SrCaS2 (space group R-3m, No. 166) by LDA -> me* 0.41 m_0
LaBiSc2O6 (space group Imm2, No. 44) by TASK -> me* 0.81 m_0
Al4S4IClBr2 (space group P1, No. 1) by r2SCAN+D3(BJ) -> me* 0.54 m_0
LiSrAs (space group P4/nmm, No. 129) by HISS+SOC (remark: doubtful) -> me* 0.26 m_0